Computed values

Calculations on an O atom (bonded to 1 In and 2 Zn; 1.83 Å from the defect) at an O vacancy (charge +2; the missing O was bonded to 2 In, 1 Ga and 1 Zn; nearest metals In at 2.4 Å, In at 2.5 Å, Zn at 2.5 Å, Ga at 2.9 Å and Ga at 3.4 Å) in melt-quenched amorphous InGaZnO4 (quench rate 3 K/ps) with r2SCAN (remark: such values missed their lab check; a learned potential made the glass) yield a quadrupole coupling C_Q of ¹⁷O of 5.54 MHz and a field-gradient asymmetry η of 0.82.